Calculated properties

| Crystal | Space group | Theory | Directionally averaged electron mobility at 300 K [cm2/V·s] | Electron mobility (⊥ c, 300 K) [cm2/V·s] | Electron mobility along the c axis at 300 K [cm2/V·s] | p-type carrier mobility at 300 K (orientational average) [cm2/V·s] | in-plane (ab) hole mobility at 300 K [cm2/V·s] | 300 K hole mobility along the crystallographic c axis [cm2/V·s] |
|---|---|---|---|---|---|---|---|---|
| BS | R3m | PBEsol on HSE06 bands + spin-orbit coupling | 92.33 | 126.3 | 24.48 | 121.8 | 59.21 | 246.8 |